DFT results

Calculations on the (EtCp)Ir(CO)2/O2/CH3OH three-step thermal ALD process for Ir on Ir(111) (doses: 10 Pa for 2 s then 100 Pa for 10 s then 100 Pa for 10 s, with 5 s purges) with a mean-field microkinetic model on rev-vdW-DF2 (worse than guessing on published processes) (remark: this model missed its lab check; the precursor already loosens a ligand as it lands; the model has no sink for the precursor's carbon, so any that stays limits growth; self-limited growth, with solid C favoured) yield a net areal density of Ir atoms added per cycle at 200 °C of 0.54 atoms/nm² and a net areal density of Ir atoms added per cycle at 300 °C of 7.5 atoms/nm².
With a mean-field microkinetic model on rev-vdW-DF2 (worse than guessing on published processes), we obtain for AB-type thermal ALD of IrSi (A = Ir(CH2CHCH2)3, B = Si2H6) on Si-terminated IrSi(011) (cell axes b < a < c) (doses: 10 Pa for 2 s then 100 Pa for 10 s, with 5 s purges) (remark: this model missed its lab check; growth from the precursor alone may be false; the model has no sink for the precursor's carbon, so any that stays limits growth; no growth of IrSi, with solid SiC favoured; that may be false, as this functional puts deposition too far uphill) a net areal density of Ir atoms added per cycle at 100 °C of 0.00 atoms/nm² and a net areal density of Si atoms added per cycle at 100 °C of 0.00 atoms/nm².